Computed values

Compound; Symmetry; System; Theory; Remark; Result
lithium hexafluoroniobate; R3̄, #148; (101̄4) slab, a half-occupied layer of F termination above a half-occupied layer of F and LiNbF₂; r2SCAN; -; vertical relaxation of surface fluorine (negative towards the centre of the slab) 0.11 Å
Y2NiAs2; P63/mmc; (10-10) surface, ending in As (out of Y2As) over 2 Y (out of Y2As) and Ni2As2; r2SCAN; -; surface formation energy 1.32 J/m^2
K₂LiInAs₂; Cmce, #64; In on the Li site; r²SCAN+rVV10 with HSE06 band edges; further charges may be stable; PL FWHM (300 K, hole capture, initial charge +1) 0.28 eV
NaRhZrO₄; Imma, #74; Rh on the Zr site, growth conditions giving the lowest defect formation energy; r²SCAN with HSE06 band edges; "further charges may be stable; Its formation energy is below zero at every Fermi level, so either the crystal takes up this defect in bulk, or a competing phase that would limit it isn't listed"; formation energy with the Fermi level at midgap -0.58 eV